Calculated properties

Compound, Symmetry, System, Method, Result
Zr2TiSe3Te3, "Cm, #8", "Br on the Se site (next to 3 Zr), substitution level 1/9", r2SCAN+D3(BJ), lattice constant a 14.44 Å; b-axis length 3.817 Å; lattice parameter c 9.445 Å; average nearest-neighbor distance at the 3-coordinate dopant site 2.831 Å; change in average atomic volume 0.588 %
AuAg2Sn, "I-4m2, #119", "(100) surface plane, 8.6 Å slab", MS-PBEl, vacuum work function 4.25 eV
KP, P212121, "Si substituting for P (6-fold site), 1 in 16", AM05, net μ_spin per cell 1 μB; maximum site-projected spin moment 0.407 μB
Pd4Te, Fdd2, "(010) surface, 9.9 Å film", GGA-PBEsol, calculated bandgap 0.00 eV
NbPt2, "Immm, #71", "Cr on the Nb site, substitution level 1/9", GGA-PBEsol, substitution energy E_sub 1.56 eV
NiTaO4, I41md, "(110) surface, 7.0 Å film", N12-SX, IP 8.66 eV
ordered Ga0.75Al0.25P0.375As0.625, "Pm, #6", -, r²SCAN, lattice constant a 7.907 Å; b-axis length 3.954 Å; lattice parameter c 11.18 Å
Ag4Sn2Se5, "R-3m, #166", -, PET-MAD-S 1.6 (machine-learned potential), ΔH_f -0.17 eV/atom